Q: What does HSE give for Cd4SSe2Te [P-4m2] (at 4 GPa)?
A: The calculated bandgap is 1.52 eV.

Q: What does HSE give for Mg5SeTe4 [I-4m2]?
A: The calculated bandgap is 3.08 eV.

Q: What does HSE06+D3(BJ) give for carbon diselenide [R-3c]?
A: The calculated bandgap is 2.79 eV.

Q: What does BLYP give for ordered Cd0.2Hg0.4Zn0.4Te [R3m]?
A: The calculated bandgap is 0.00 eV.